First-principles data

Formula, Symmetry, System, Theory, Remark, Result, lab value
marcasite-type RuAs2, Pnnm, at 300 K, r2SCAN, -, median heat-carrier MFP 47 nm; median group velocity of heat-carrying phonons 2.6 km/s; median τ of heat-carrying phonons 20 ps, -
L12 hafnium trialuminide, -, -, r2SCAN, without LO-TO splitting, highest Γ-point phonon frequency 327 cm^-1, -
orthorhombic strontium yttrium oxide, Cmcm, -, r2SCAN, -, maximum phonon frequency 616 cm^-1; highest zone-center longitudinal optical phonon frequency 616 cm^-1; phonon band center 287 cm^-1; θ_D (from mean phonon frequency) 551 K; largest phonon band gap 0 cm^-1; E_ZPE 53.5 meV atom⁻¹, "SrY2O4 (Pnma): Debye temperature = 471 K (ceramic, from elastic constants, ultrasonic pulse-echo)"
cubic Pd3SrO4, Pm-3n, -, r2SCAN, -, phonon band center 315 cm^-1; θ_D (from mean phonon frequency) 603 K; largest phonon band gap 61 cm^-1; E_ZPE 58.5 meV atom⁻¹; gravimetric heat capacity at constant volume (298 K) 0.342 J/(g K), -